{"compound": "Ag2ZrTe3", "space_group": "C2/m", "system": "(20-1) surface, ending in Te over Te and Zr", "method": "r²SCAN+rVV10", "surface energy [J m-2]": 0.28}
{"compound": "(001)-oriented Nb2Tl4S11 surface", "space_group": "P-1", "system": "outermost layer S, subsurface Tl", "method": "r²SCAN+rVV10", "surface energy [J m-2]": 0.28}
{"compound": "CaAlO(BO3)", "space_group": "Ccc2", "system": "(130) surface, ending in O over O (out of 3 O), CaAl, AlO, O2B, 2 O (out of 3 O), O and CaB", "method": "r2SCAN", "surface energy [J m-2]": 0.89}
{"compound": "(100)-oriented Hg2GeO4 surface", "space_group": "Fddd", "system": "outermost layer 2 O, subsurface Hg2Ge", "method": "r2SCAN", "surface energy [J m-2]": 0.69}